First-principles data

1. gaseous SiF2I2, name: difluorodiiodosilane: binary-encounter-Bethe (BEB) theory on G0W0 levels//ωB97X-D3(BJ) (remark: this method missed its lab check) peak total electron-impact ionisation cross-section 14.5 Å²
2. gaseous Zn(OH)(Me-amd), name: (N,N'-dimethylacetamidinato)(hydroxo)zinc: binary-encounter-Bethe (BEB) theory on Hartree-Fock orbitals with an ωB97M-V threshold (remark: this method missed its lab check) peak total electron-impact ionisation cross-section 18.0 Å²